- Sc5ZrC4 (scandium zirconium carbide) [C2/m, monoclinic], (201) surface plane: r2SCAN meta-GGA surface energy per unit area 1.57 J/m²
- Ti4VN5 (titanium vanadium nitride) [Immm, orthorhombic]: r2SCAN meta-GGA G 195 GPa, modulus of elasticity 477 GPa